Calculated properties

Q: What does rev-vdW-DF2 give for the reaction Rh(chd)* + O* → Rh* + cyclo[CH(O)CH2CH2CHCHCH]* on Rh(111) (chd: 1,3-cyclohexadiene) (remark: the saddle is only one stage's, and another may be higher; DFT didn't follow the whole path)?
A: The d(Rh–C) at the transition state for the bond being cleaved is 2.05 Å, the C···O distance in the TS geometry (bond making) is 1.86 Å, the magnitude of the TS imaginary frequency with the slab atoms held fixed is 385 cm-1, the net Bader charge of the adsorbate at the transition state is -0.50 e and the ZPE correction to the forward barrier is -0.07 eV.